* InP with 2×10¹⁴ cm⁻³ Be at +0.6% strain: effective-mass theory with HSE06 parameters and dopant level, in ionisation statistics freeze-out temperature 53.9 K
* GaAs with 1.5×10¹⁴ cm⁻³ Ge at +0.6% strain: effective-mass theory with HSE06 parameters and dopant level, in ionisation statistics freeze-out temperature 45.2 K
* boron-doped silicon (1.5×10¹⁴ cm⁻³) at a strain of +0.5%: effective-mass theory with HSE06 parameters and dopant level, in ionisation statistics freeze-out temperature 54.8 K
* cadmium-doped GaP (dopant concentration 5×10¹⁶/cm³, strain +0.39%): effective-mass theory with HSE06 parameters and dopant level, in ionisation statistics freeze-out temperature 180 K